Calculated properties

* AgAl6 in R-3m, cadmium substitutional on silver, 1 in 4: PET-OMat-S (machine-learned potential) substitutional energy 0.43 eV